At the DD-PBE0 on HSE06 geometries level, the Mn_Al defect in wurtzite aluminium nitride (P6₃mc) (charge +2, spin 1, about C3v symmetry, nucleus: Al with 4 N at 1.89 Å, 5.02 Å from the atom with the most spin) (remark: the isotropic part lacks core polarization) shows an isotropic component of the aluminum-27 hyperfine interaction of -0.62 MHz and an axial part b of the aluminum-27 hyperfine interaction (A∥ = A_iso + 2b) of 0.15 MHz.